Calculated properties

Formula, System, Theory, Remark, Dissociation energy at 0 K [eV]
gas-phase dissociation Te(NH2)(NEt2)⁻ → Te(NH2)⁻ + NEt2, -, ωB97M-V//ωB97X-D3(BJ), not checked against measurements, 0.55
the gas-phase dissociation ZrCl3(hfac)⁻ → ZrCl3⁻ + hfac, hfac: hexafluoroacetylacetonato, ωB97M-V//ωB97X-D3(BJ), not checked against measurements; a ground state's spin is unsure, 6.72
gas-phase dissociation CrCp(CO)(NO)⁺ → Cr(CO)(NO)⁺ + Cp, -, ωB97M-V//ωB97X-D3(BJ), not checked against measurements; a ground state's spin is unsure; spin-contaminated, 3.43
gas-phase dissociation SbH2(OSiMe3)⁻ → SbH(OSiMe3)⁻ + H, -, ωB97M-V//ωB97X-D3(BJ), not checked against measurements, 1.64
gas-phase fragmentation of InCl2(NiPr2)⁺ to neutral InCl2 and a rearranged NiPr2⁺ ion, -, ωB97M-V//ωB97X-D3(BJ), not checked against measurements; the ion is at best metastable, -0.54
gas-phase dissociation Nb(tBu)Cl4⁻ → Nb(tBu)Cl3⁻ (rearranged) + Cl, -, ωB97M-V//ωB97X-D3(BJ), not checked against measurements, 3.69
the gas-phase dissociation GaCl2(hmds)⁻ → GaCl2 + hmds⁻, hmds: bis(trimethylsilyl)amido, ωB97M-V//ωB97X-D3(BJ), not checked against measurements, 2.78
the gas-phase dissociation NbCl5(py)⁺ → NbCl4(py)⁺ + Cl, py: pyridine, ωB97M-V//ωB97X-D3(BJ), not checked against measurements, 0.63
gas-phase dissociation VPhCl3⁻ → VCl3 + Ph⁻, -, ωB97M-V//ωB97X-D3(BJ), not checked against measurements; far from the other functionals, 4.65
gas-phase dissociation CoFCl(tmeda)⁺ → CoFCl + tmeda⁺, tmeda: tetramethylethylenediamine, ωB97M-V//ωB97X-D3(BJ), not checked against measurements, 1.81
gas-phase dissociation V(NtBu)Cl3⁺ → V(NtBu)Cl2 + Cl⁺, -, ωB97M-V//ωB97X-D3(BJ), not checked against measurements; the double hybrid and the other functionals disagree; the ion is at best metastable, 6.54
gas-phase dissociation WOCl4(thf)⁻ → WOCl3(thf) + Cl⁻, thf: tetrahydrofuran, ωB97M-V//ωB97X-D3(BJ), not checked against measurements, 2.27
gas-phase dissociation Ti(NMe2)3(O2CH)⁻ → Ti(NMe2)2(O2CH) + NMe2⁻, -, ωB97M-V//ωB97X-D3(BJ), not checked against measurements, 3.25
gas-phase dissociation SbMe2(OiPr)⁻ → SbMe(OiPr) + CH3⁻, -, ωB97M-V//ωB97X-D3(BJ), not checked against measurements; the ion is at best metastable, 2.23
gas-phase dissociation Mg(NHMe)(NEtMe)⁻ → Mg(NHMe) + NEtMe⁻, -, ωB97M-V//ωB97X-D3(BJ), not checked against measurements, 2.60
the gas-phase dissociation TiCl3(hfac)⁻ → TiCl2(hfac) + Cl⁻, hfac: hexafluoroacetylacetonato, ωB97M-V//ωB97X-D3(BJ), not checked against measurements; far from the other functionals, 2.53
gas-phase dissociation Si(OMe)3(acac)⁺ → Si(OMe)2(acac) + OCH3⁺ (rearranged), acac: acetylacetonato, ωB97M-V//ωB97X-D3(BJ), not checked against measurements, 2.13
gas-phase dissociation SeCl(NEt2)⁺ → Se(NEt2)⁺ + Cl, -, ωB97M-V//ωB97X-D3(BJ), not checked against measurements; the ion is at best metastable, 2.12
gas-phase dissociation NbCl5(py)⁻ → NbCl4(py)⁻ + Cl, py: pyridine, ωB97M-V//ωB97X-D3(BJ), not checked against measurements, 3.55
gas-phase dissociation SiI(NMe2)2⁺ → SiI(NMe2) + NMe2⁺ (rearranged), -, ωB97M-V//ωB97X-D3(BJ), not checked against measurements, 1.98
gas-phase dissociation W(CO)4(NMe3)⁺ (rearranged) → W(CO)4 + NMe3⁺, -, ωB97M-V//ωB97X-D3(BJ), not checked against measurements; far from the other functionals, 2.66
gas-phase dissociation TiCl4(py)⁺ → TiCl3(py)⁺ + Cl, py: pyridine, ωB97M-V//ωB97X-D3(BJ), not checked against measurements, 0.57
gas-phase dissociation Hf(OMe)4(PMe3)⁺ → Hf(OMe)4⁺ + PMe3, -, ωB97M-V//ωB97X-D3(BJ), not checked against measurements, 2.22
the gas-phase dissociation Sb(NMe2)3⁺ → Sb(NMe2)2 + NMe2⁺ (rearranged), -, ωB97M-V//ωB97X-D3(BJ), not checked against measurements, 0.97